Computed values

Calculations on helium at an interstitial site in ruthenium monosilicide (RuSi) [Pm-3m, #221] (at 1 bar He, assuming no compound formation) with PBEsol on rescaled r2SCAN geometries (remark: not checked against measurements) yield a log10 of the equilibrium concentration of dissolved He in atoms per host atom at 100 °C of -86.7, a log10 of the equilibrium concentration of dissolved He in atoms per host atom at 400 °C of -50.7 and a log10 of the equilibrium concentration of dissolved He in atoms per host atom at 800 °C of -34.0. Calculations on one impact of a neutral 50 eV Ar atom on β-Si3N4(0001), bare and reconstructed (along the surface normal, aimed 0.1 Å off the outermost atom (N), line of flight 0.10 Å from N at the top and 1.47 Å from Si 0.6 Å down from the top, substrate at 0 K, depths positive below the host's highest atom, negative above) with r2SCAN molecular dynamics (remark: one trajectory, not a mean) yield a projectile dNN (t = 0.8 fs) of 3.37 Å, a projectile dNN (t = 5 fs) of 2.72 Å, a projectile dNN (t = 9.2 fs) of 2.09 Å, a projectile dNN (t = 13.5 fs) of 1.56 Å, a projectile dNN (t = 19.1 fs) of 1.27 Å and a projectile dNN (t = 27.4 fs) of 1.93 Å. With DFT-HSE06, we obtain for a pair made of a zinc-for-gallium substitution and a nitrogen-site vacancy in wurtzite gallium mononitride (charge +1, spin 1/2, about Cs symmetry, nucleus: Ga with 4 N at 1.93 to 1.99 Å, 6.24 Å from the atom with the most spin) (remark: this charge is never the stable one; rough, as it's sensitive to the k-mesh; the isotropic part lacks core polarization) a smallest-magnitude principal value of the ⁶⁹Ga hyperfine tensor of 21.9 MHz, a gallium-69 hyperfine parameter along the principal axis of second-strongest coupling of 22.1 MHz and a ⁶⁹Ga principal hyperfine coupling constant (largest in magnitude) of 25.5 MHz. Calculations on the gas-phase ligand exchange AlH(CH3CH(CH3)O)(CH3) + SiH4 → AlH2(CH3CH(CH3)O) + SiH3CH3 with ωB97X-D3(BJ) yield a d(Al-C) for the reacting bond of reactant 1 of 1.94 Å, a Mayer bond index for the Al-C bond that reacts in the first reactant of 1.09, a Hirshfeld charge of Al in the first reactant of 0.58 e, a Si–H bond length (reacting bond, second reactant) of 1.48 Å, a Mayer bond order in reactant 2 of the Si–H bond involved in the reaction of 0.96 and a Hirshfeld charge of the silicon atom in the second reactant of 0.29 e. Calculations on Al(Me-amd)(CH3)(ads) → Al(CH3)(ads) + Me-amd(ads) on Al-terminated Ni2Al3(10-11) (Me-amd: N,N'-dimethylacetamidinate) with harmonic transition-state theory on rev-vdW-DF2 (remark: this method missed its lab check on barriers) yield a log₁₀ of the forward rate constant kf (s⁻¹) at 200 °C of 5.1, a log₁₀ of the forward rate constant kf (s⁻¹) at 300 °C of 6.7, a log₁₀ of the forward rate constant kf (s⁻¹) at 400 °C of 7.8 and a log10 of the reverse rate coefficient in s⁻¹ per surface site at 300 °C, for unit coverages of the reacting species of 5.1. Calculations on a substitutional manganese impurity in diamond-cubic germanium [Fd-3m, #227] (at the measured lattice, charge -1, spin 2, about Cs symmetry, nucleus: Mn with 4 Ge at 2.46 to 2.50 Å, part of the defect and with the most spin) with DD-PBE0 on HSE06 geometries (remark: not checked against measurements) yield a ⁵⁵Mn quadrupole coupling constant CQ of 41.8 MHz. With HISS, we obtain for an O vacancy with added 2 H near the interface of orthorhombic Hf0.5Zr0.5O2(100) on amorphous Al2O3 (0.0 Å into the amorphous Al2O3 from interface 1) (remark: one site in one model; a metastable level in HSE06; the passivant doesn't stay bonded at the defect; its depth differs with its charge; the same calculation in HSE06 missed its lab check) a position of the +3/+2 level above the valence-band top of orthorhombic Hf0.5Zr0.5O2 of 2.11 eV. With rev-vdW-DF2, we obtain for SiH3SiH2 adsorbed on Si-terminated CoSi2(111) precovered with 3.4 (EtCp) per nm² (1.49 nm² cell) (remark: this method missed its lab check on clean surfaces; a bond is so stretched that an adsorbate may be little more than its pieces; the layer has a lower arrangement that the search missed; the clean surface was searched harder than the layer; the clean surface's cell may differ in width) a ΔE_ads relative to the clean surface (positive = weaker adsorption) of 1.10 eV. With RPBE//rev-vdW-DF2, we obtain for the reaction CH3CH2CH2* → CH3CHCH2* + H* on Al/Cu-terminated η2-CuAl(001) (axes b < c < a) (remark: not checked against measurements) a ΔE of reaction with adsorbates at infinite separation of 0.37 eV. With RPBE//r2SCAN+rVV10, we obtain for the reaction O(surface) + F2(g) → 2 F(surface) + 1/2 O2(g) on initially clean anatase TiO2(001) after substitution of 3.1 O atoms per nm², each by 2 F (simulation cell with a 1.28 nm² cross-section parallel to the surface) (remark: not checked against measurements; the starting surface has a lower form) a ΔEr averaged over coverage from 0 to this value of -5.06 eV. With PBEsol on r2SCAN geometries, we obtain for an extra Ge atom in organosilicate glass (SiCOH) with one methyl group to each Si (charge 0, mean over cells' lowest sites) (remark: not checked against measurements; the glass is a bond-switching model) a solution energy referenced to bulk Ge of 1.93 eV and an E_sol vs. isolated Ge atom of -2.22 eV. With DFT-r2SCAN, we obtain for an extra O atom in amorphous W39Si23N38 (in one cell, at the highest saddle of the easiest endless path, with nearby atoms Si 1.78, Si 1.89, W 2.44 Å away) (remark: a learned potential made the glass) a Bader charge on O of -1.52 e, an est. partial vol. of O of -4.3 Å3 and a largest displacement magnitude among host atoms (on N) of 0.74 Å. With r2SCAN+rVV10, we obtain for Hf0.5Zr0.5O2 in the polar orthorhombic phase (space group Pca2_1, No. 29) with uncompensated V_O on 1.56% of O sites (biaxially strained (0%) (111) film, single Hf16Zr16O63 SQS, coherent polarization reversal, O-crossing path through Pbcm (cation planes traversed)) (remark: not checked against measurements) an energy barrier to polarisation reversal, ΔEb of 143.4 meV per formula unit, an energy difference between the reversed and initial states at fixed dopant positions of 0.0 meV per formula unit, a spontaneous polarisation along c, taken as half the switched charge of 66.3 μC/cm² and a Ps (⊥ film plane) of 38.8 μC/cm². Calculations on C on O's site in rutile SnO2 [P42/mnm] (net spin 1 μB at charge +5 and 0 μB at charge +4, in a metastable form at charge +5) with HISS (remark: it has rearranged away from the named sites; one charge is never the lowest (negative U); the same atoms are lower as another defect; an unsure charge correction; this method missed its lab check) yield a (4+/5+) defect level above the top of the valence band of 1.38 eV and a (4+/5+) defect level below the bottom of the conduction band of 2.67 eV. With r2SCAN+rVV10, we obtain for the reaction Si-H + HBr → Si-Br + H2 of one molecule with one Si-H bond in hydrogenated amorphous silicon carbonitride (SiCN:H) with 21% H (modelled as Si46N32C26H28) (at one 1.49 Å bond picked for a low transition state, with the attacked Si bonded to H at 1.49, N at 1.77, C at 2.01 and C at 2.08 Å, and the leaving H to 1 Si, in the product) (remark: the glass is a bond-switching model; the molecule splits at another bond first) a Bader effective charge of the Si being attacked of 2.61 e and a Bader charge on the Br atom of the molecule of -0.70 e. With DFT (LDA), we obtain for a bilayer of GaSe-type Ga2SSe (Se-Ga-Ga-S from the bottom) on GaSe in AbbA CaaC stacking (stacking order: bottom → top, anions: uppercase, in-plane lattices: strained to match) (remark: not checked against measurements) a sliding energy measured from the AbbA BccB registry of -0.51 meV per unit cell, a distance from the top atomic plane of the lower layer to the bottom atomic plane of the upper layer of 3.122 Å, a potential step (top vacuum minus bottom vacuum) of -193.0 mV, an interlayer shear mode frequency in the rigid-layer approximation of 14.3 cm⁻¹ and a rigid-layer LBM frequency of 25.7 cm⁻¹. Calculations on diffusion of the pair of substitutional P and a vacancy on Al sites along the coincidence interface of Al3Sc(111) with Ta-terminated WC-type TaN(0001) (1:4 surface unit cells, twist angle 0°, in-plane strain in TaN of -1.6% and -1.6%) with DFT-r2SCAN (remark: this method missed its lab check; an idealized interface) yield an E_seg relative to the same defect in bulk Al3Sc (negative = bound) of -0.17 eV. With optB88-vdW//rev-vdW-DF2, we obtain for the step HCOOH* → HCO* + OH* on the (321) surface of molybdenum precovered with 1.2 PhEt per nm² (1.67 nm² cell, PhEt: ethylbenzene) (remark: the same calculation in rev-vdW-DF2 missed its lab check on clean surfaces' barriers; the clean surface's cell may differ in width) a ΔETS relative to the clean surface (gas-phase reference for both) of -0.10 eV. With r2SCAN ΔSCF, we obtain for a pair made of an oxygen-for-phosphorus substitution and a tin-for-indium substitution in ZB indium monophosphide (charge 0, atom: In with 1 O at 2.17 Å and 3 P at 2.55 to 2.59 Å, 2.2 Å from the defect) (remark: such values missed their lab check, which had only other elements; one k-point can split like atoms by about 0.3 eV) a binding-energy shift of the In 3d photoemission peak from its position in the defect-free material of 0.18 eV, an initial-state In 3d binding-energy shift with respect to the pristine crystal of 0.06 eV and a core-hole screening component of the indium 3d XPS chemical shift vs. the defect-free crystal of 0.12 eV. Calculations on Zn on Al's site in α-Al2O3 [R-3c] (net spin 1 μB at charge 0 and 0 μB at charge -1) with DFT-r2SCAN (remark: this method missed its lab check) yield a (-/0) defect level above the top of the valence band of 0.76 eV and a (-/0) defect level below the bottom of the conduction band of 6.39 eV. Calculations on hydrolysis of the Si–Si bond in the SiGe cluster model Si(OH)3-Si(GeH3)3 in aqueous solution (+3 explicit H2O, pure H2O, direct, no adduct) with ωB97M-V/C-PCM//B3LYP-D4 (remark: this method missed its lab check) yield a G(reactant complex) − G(separated reactants) at 25 °C of 15.9 kJ/mol, a first-step activation free energy measured from the separated reactants (Si–O formation with Si–Si scission and H transfer, 25 °C) of 88.2 kJ/mol, a Gibbs free energy of the intermediate (bond cleaved, new group on the central atom) relative to the separated reactants at 25 °C of 54.1 kJ/mol, a Gibbs energy ΔG of transition state 2 (transfer of hydrogen) relative to the infinitely separated reactants at 25 °C of 50.4 kJ/mol and a Gibbs free energy of the product complex relative to the separated reactants at 25 °C of -78.3 kJ/mol. With PBEsol on HSE06 geometries, we obtain for a pair made of a hafnium-for-aluminum substitution and a sulfur-for-nitrogen substitution in w-aluminium nitride (charge +1, spin 1/2, about Cs symmetry, nucleus: Al with 4 N at 1.86 to 1.96 Å, 2.83 Å from the atom with the most spin) (remark: the isotropic part lacks core polarization) an isotropic ²⁷Al HFCC of 27.9 MHz and an axial part b of the aluminum-27 hyperfine interaction (A∥ = A_iso + 2b) of 0.31 MHz. Calculations on the band of the antisymmetric Si-O stretch of O bonded to two Si (the higher in wavenumber of 2 such; one mode per cell) at the reacting site after the step O-H* + O-Si(nPr)Cl2* → (O)2Si(nPr)Cl* + HCl (earlier: Si(nPr)Cl3 binds at O-H and loses Cl as HCl) on amorphous SiO2 with 4.1 OH/nm² (cell covering 1.5 square nanometres) with DFT-PBEsol (remark: such values missed their lab check in r2SCAN+rVV10; one small patch, and a learned potential made the glass; the product may have lower forms) yield a harm. freq. of 1024 cm⁻¹. Calculations on titanium–oxygen bond rupture by the combined action of HF and H3O⁺ in water for the Ti(OH)3–OSi(OH)3 cluster representing titanium silicate (3 extra explicit H2O, [preassociated etchant] = 1 M, via initial coordination of the entering group to the metal) with ωB97M-V/SMD//B3LYP-D4 (remark: this method missed its lab check; the metal has fewer neighbors than in many solids, so may react far more easily than its film; the metal may hold too few waters; ωB97M-V's barriers on metals are below measured ones; forms with a further bridge, which can be much lower, were left out) yield an overall free-energy barrier ΔG‡ (25 °C, largest climb from the reactants or any earlier minimum) of 38.1 kJ/mol and a log₁₀(k_TST/s⁻¹) per bond (25 °C, [preassociated etchant] = 1 M) of 6.1.